When substitutional Hg on the Li site in LiBeSb in Cmc21, orthorhombic (1/8 substitution) is calculated with hybrid DFT (HSE06), the substitution energy is 2.99 eV.
When Cu substituting for Au in Ti6PtAu in Pm-3 (1 in 4) is calculated with optB88-vdW (remark: doubtful: it includes the strain energy of another functional's geometry), the substitution energy is 1.22 eV.
When a substitutional Cd dopant in bcc sodium (1/32 substitution) is calculated with DFT (LDA) (remark: doubtful: it includes the strain energy of another functional's geometry), the substitution energy is 0.04 eV.
We ran DFT (r2SCAN) on substitutional C on the N site (next to 4 Hf and 2 W) in HfW3N2 in P4mm, tetragonal (1/8 substitution) and found that its substitution energy is 1.84 eV.
When substitutional As on the Ge site in Ta6AlGe in Pm-3, cubic (1/4 substitution) is calculated with DFT (r2SCAN), the substitution energy is -0.20 eV.
When substitutional Au on the Bi site in trirutile MgBi2O6 (1/8 substitution) is calculated with DFT (r2SCAN), the substitution energy is 3.92 eV.
We ran vdW-DF-cx on La substituting for Ba in Ba2CaReO6 in Fm-3m (1 in 8) (remark: doubtful: it includes the strain energy of another functional's geometry) and found that its substitution energy is 0.06 eV.
We ran DFT-PBEsol on Tl substituting for In in LaInPo2 in Amm2 (1 in 6) and found that its substitution energy is 0.08 eV.
When Se substituting for S (next to 2 Mo and 1 Zr) in Zr2WMoS8 in Pmm2 (1 in 16) is calculated with HSE06+D3(BJ), the substitution energy is 0.32 eV.
We ran MS0 on substitutional Bi on the Pt site in Rb2PtTe2 in C2/m, monoclinic (1/7 substitution) (remark: doubtful: it includes the strain energy of another functional's geometry) and found that its substitution energy is 1.32 eV.
We ran PET-OMat-S (machine-learned potential) on Sn substituting for C (site 6 of 8) in W3Si5C8 in Pm (1 in 16) and found that its substitution energy is 3.57 eV.
When substitutional Cd on the Ga site (site 2 of 2) in β-gallium(III) selenide in Cc, monoclinic (1/20 substitution) is calculated with DFT (r2SCAN), the substitution energy is 0.96 eV.